Sb2STe2 [P2/m, no. 10] (-2% axial strain in the [010] direction) was studied in r2SCAN+rVV10, where its volume equals 30.0 Å³/atom.